Simulation summary

According to r2SCAN+rVV10, a film of orthorhombic Rb2S3(100) on orthorhombic ZrO2(110) has a separation work of 0.74 J m-2, a shortest interatomic distance across the interface of 2.62 angstrom and an interface dipole of 1.15 eV.
At the r2SCAN+rVV10 level, a film of tetragonal In(001) on trigonal CaSb2O6(10-12) (remark: this method failed a lab check: work of separation) shows a separation work of 1.23 J m-2.
According to r2SCAN+rVV10, a film of cubic ZnTe(110) on cubic CaF2(110) has a separation work of 0.25 J m-2, a shortest interatomic distance across the interface of 1.94 angstrom and an interface dipole of 1.90 eV.
According to r2SCAN+rVV10, a film of orthorhombic Nb3B4(001) on orthorhombic SrCaGe(100) (remark: this method failed a lab check: work of separation) has a separation work of 1.56 J m-2.
According to r2SCAN+rVV10, P6222 NbSi2(10-11) on P63/mmc Ti2AlN(0001) has a separation work of 4.48 J m-2, a shortest interatomic distance across the interface of 2.39 angstrom and a work function difference (NbSi2 minus Ti2AlN) of 0.21 eV.
According to r2SCAN+rVV10, WC-terminated ζ-Fe2N-structured W2C(110) with a Mg(0001) overlayer has an ideal work of separation (W_sep) of 2.80 J m-2, a W_adh (upper limit 2 × metal surface energy) of 1.33 J m-2, a θc of 0 degrees and a film–substrate separation of 1.63 angstrom.
At the r2SCAN+rVV10 level, a film of cubic BeTe(110) on rhombohedral RbSmS2(0001) shows a separation work of 0.16 J m-2, a shortest interatomic distance across the interface of 3.61 angstrom and an interface dipole of 1.37 eV.
According to r2SCAN+rVV10, a film of cubic LaB6(111) on cubic Rh2P(111) has a separation work of 2.08 J m-2, a shortest interatomic distance across the interface of 2.15 angstrom and a work function difference (LaB6 minus Rh2P) of -0.85 eV.